First-principles data

baddeleyite (ZrO₂), chlorine substituting for oxygen neighboring a hydrogen interstitial, charge -1, spin 1/2, on the O site with 3 Zr at a mean 2.09 Å, about C1 symmetry, nucleus: Zr with 7 O at 2.05 to 2.28 Å, 3.17 Å from the atom with the most spin by PBEsol on HSE06 geometries (remark: hardly checked against measurements for such a metal; much of the isotropic part may be the PAW potential's error; the isotropic part is numerically unsure by about 3 MHz; the orbital term is left out, and may be large; the isotropic part lacks core polarization) -> a_iso(⁹¹Zr) 18.4 MHz
ordered Hf₀.₅Zr₀.₅O₂ [Pc], nitrogen substituting for oxygen neighboring tantalum substituting for hafnium, polar orthorhombic phase, Hf and Zr in alternate (001) planes, charge -1, spin 1/2, on the O site with 2 Hf and 2 Zr at a mean 2.19 Å, about C1 symmetry, nucleus: Zr with 7 O at 2.04 to 2.25 Å, 3.46 Å from the atom with the most spin by PBEsol on HSE06 geometries (remark: hardly checked against measurements for such a metal; the isotropic part is numerically unsure by about 3 MHz; the isotropic part lacks core polarization) -> a_iso(⁹¹Zr) -10.9 MHz